Calculated properties

Q: What does DFT (r2SCAN) give for SmLiS2 [#166]?
A: The volume is 21.5 Å³/atom.

Q: What does DFT (r2SCAN) give for Sc2Te2S2O13 [#2]?
A: The elastic constant (C11) is 86.7 GPa, the elastic constant (C12) is 39.7 GPa, the elastic constant (C13) is -1.5 GPa, the elastic constant (C22) is 92.3 GPa, the elastic constant (C23) is 8.1 GPa and the elastic constant (C33) is 115 GPa.

Q: What does DFT (r2SCAN) give for SnIn6Ca2 [#164] (remark: elastically unstable)?
A: The elastic constant (C11) is 53.6 GPa, the elastic constant (C12) is 44.1 GPa, the elastic constant (C13) is 33.1 GPa, the elastic constant (C33) is 66.4 GPa, the elastic constant (C44) is 8.7 GPa and the elastic constant (C14) is -7.0 GPa.

Q: What does hybrid DFT (HSE06) give for MnCd4Te4Se [#82]?
A: The calculated band gap is 1.85 eV.